Within ωB97M-V/SMD//B3LYP-D4, the aqueous cleavage of the Si-Si bond of SiH2-SiH2 in the ring SiH2(SiH2)3 (a cluster model of amorphous silicon) by F⁻ (3 further explicit waters, etchant at 1 mol/L, associative path) (remark: this method missed its lab check) is found to have a Δ‡G at 25 °C (greatest increase from the reactants or any preceding local minimum) of 49.8 kJ mol⁻¹, a per-bond log10 TST rate (rate in s⁻¹) for 1 M etchant at T = 25 °C of 4.1 and a common logarithm of the per-bond second-order rate constant k2 in L mol⁻¹ s⁻¹ (Eyring theory, 25 °C, infinite dilution) of 4.1.
the cleavage of the Ta–O bond by aqueous H2PO4⁻ in the TaO(OH)2-OTaO(OH)2 cluster model of Ta2O5 (3 further explicit waters, etchant at 1 mol/L, a path on which the metal first binds the new group) was studied in PBE0-D3(BJ)/SMD//B3LYP-D4 (remark: this method missed its lab check; rough, as its top isn't a saddle; the metal has fewer neighbors than in many solids, so may react far more easily than its film; the metal may hold too few waters; ωB97M-V's barriers on metals are below measured ones; forms with a further bridge, which can be much lower, were left out), where its Δ‡G at 25 °C (greatest increase from the reactants or any preceding local minimum) equals 47.5 kJ mol⁻¹ and its per-bond log10 TST rate (rate in s⁻¹) for 1 M etchant at T = 25 °C equals 4.5.
Within LC-ωPBE-D3(BJ)/SMD//B3LYP-D4, the aqueous cleavage of the Si-O bond of Si(OH)2-O in the ring Si(OH)2O(SiH2O)4 (a cluster model of SiO2) by HF with H3O⁺ (3 further explicit waters, etchant at 1 mol/L, its parts already together, associative path) (remark: this method missed its lab check) is found to have a Δ‡G at 25 °C (greatest increase from the reactants or any preceding local minimum) of 66.0 kJ mol⁻¹ and a log₁₀(k_TST/s⁻¹) per bond (25 °C, [preassociated etchant] = 1 M) of 1.2.
Sn-N scission by HF at an oxidized Sn nitride surface (aqueous, cluster model Sn(OH)3-NHSn(OH)3) (3 further explicit waters, etchant at 1 mol/L, a path on which the metal first binds the new group) was studied in r2SCAN-D4/SMD//B3LYP-D4 (remark: this method missed its lab check; the metal has fewer neighbors than in many solids, so may react far more easily than its film; the metal may hold too few waters; ωB97M-V's barriers on metals are below measured ones; forms with a further bridge, which can be much lower, were left out), where its Δ‡G at 25 °C (greatest increase from the reactants or any preceding local minimum) equals 56.8 kJ mol⁻¹ and its per-bond log10 TST rate (rate in s⁻¹) for 1 M etchant at T = 25 °C equals 2.8.
Within ωB97M-V/SMD//B3LYP-D4, the aqueous cleavage of the Si-H bond of Si(SiH3)(CH3)(OH)-H (a cluster model of silicon with carbon) by F⁻ (3 further explicit waters, etchant at 1 mol/L, an alternative to the lowest path found, associative path) (remark: this method missed its lab check) is found to have a Δ‡G at 25 °C (greatest increase from the reactants or any preceding local minimum) of 87.2 kJ mol⁻¹.
Within ωB97M-V/SMD//B3LYP-D4, the aqueous cleavage of the Si-O bond of Si(OH)2-O in the ring Si(OH)2O(Si(OH)2O)3 (a cluster model of SiO2) by acid hydrolysis with H3O⁺ (3 further explicit waters, etchant at 1 mol/L, associative path) (remark: this method missed its lab check; probably too high, as the hydronium must stay beside the bond) is found to have a Δ‡G at 25 °C (greatest increase from the reactants or any preceding local minimum) of 83.0 kJ mol⁻¹, a per-bond log10 TST rate (rate in s⁻¹) for 1 M etchant at T = 25 °C of -1.7 and a common logarithm of the per-bond second-order rate constant k2 in L mol⁻¹ s⁻¹ (Eyring theory, 25 °C, infinite dilution) of -1.7.
the aqueous cleavage of the Si-N bond of SiF3-NHSiH3 (a cluster model of silicon nitride) by NH2OH (by its O) (3 further explicit waters, etchant at 1 mol/L, associative path) was studied in PBE0-D3(BJ)/SMD//B3LYP-D4 (remark: this method missed its lab check; another path, with a much lower barrier, may be taken instead; ωB97M-V's Si-N barriers are far below those from measured etch rates), where its Δ‡G at 25 °C (greatest increase from the reactants or any preceding local minimum) equals 42.2 kJ mol⁻¹ and its per-bond log10 TST rate (rate in s⁻¹) for 1 M etchant at T = 25 °C equals 5.4.
the splitting of the Si–Si linkage in Si(OH)3-SiH3 (a molecular model of silicon) by the combined action of two HF in water (3 further explicit waters, etchant at 1 mol/L, its parts already together, associative path) was studied in DLPNO-CCSD(T)/CBS//B3LYP-D4 plus ωB97M-V/SMD solvation (remark: this method missed its lab check), where its Δ‡G at 25 °C (greatest increase from the reactants or any preceding local minimum) equals 88.3 kJ mol⁻¹ and its log₁₀(k_TST/s⁻¹) per bond (25 °C, [preassociated etchant] = 1 M) equals -2.7.
Within PBE0-D3(BJ)/SMD//B3LYP-D4, the aqueous cleavage of the Ge-H bond of GeH(GeH3)2-H (a cluster model of germanium) by F⁻ with NH4⁺ (3 further explicit waters, etchant at 1 mol/L, its parts already together, direct path with no adduct) (remark: this method missed its lab check; ωB97M-V's barriers for Ge and SiGe are far above those from measured etch rates) is found to have a Δ‡G at 25 °C (greatest increase from the reactants or any preceding local minimum) of 141.6 kJ mol⁻¹ and a log₁₀(k_TST/s⁻¹) per bond (25 °C, [preassociated etchant] = 1 M) of -12.0.
Within ωB97M-V/SMD//B3LYP-D4, Si–Si bond cleavage in the silicon cluster model Si(SiH3)(OH)2-SiH3 by OH⁻ in the presence of N(CH3)4⁺ in aqueous solution (3 further explicit waters, etchant at 1 mol/L, its parts already together, associative path) (remark: this method missed its lab check) is found to have a Δ‡G at 25 °C (greatest increase from the reactants or any preceding local minimum) of 52.8 kJ mol⁻¹ and a log₁₀(k_TST/s⁻¹) per bond (25 °C, [preassociated etchant] = 1 M) of 3.6.
the aqueous cleavage of the Si-N bond of SiF3-NHSi(OH)3 (a cluster model of silicon nitride) by OH⁻ (3 further explicit waters, etchant at 1 mol/L, associative path) was studied in ωB97M-V/SMD//B3LYP-D4 (remark: this method missed its lab check; ωB97M-V's Si-N barriers are far below those from measured etch rates), where its Δ‡G at 25 °C (greatest increase from the reactants or any preceding local minimum) equals 65.8 kJ mol⁻¹ and its per-bond log10 TST rate (rate in s⁻¹) for 1 M etchant at T = 25 °C equals 1.3.
the aqueous cleavage of the Si-N bond of Si(NHSiH3)(NH2)2-NH2 (a cluster model of silicon nitride) by HF2⁻ (3 further explicit waters, etchant at 1 mol/L, an alternative to the lowest path found, associative path) was studied in r2SCAN-D4/SMD//B3LYP-D4 (remark: this method missed its lab check; ωB97M-V's Si-N barriers are far below those from measured etch rates), where its Δ‡G at 25 °C (greatest increase from the reactants or any preceding local minimum) equals 28.0 kJ mol⁻¹.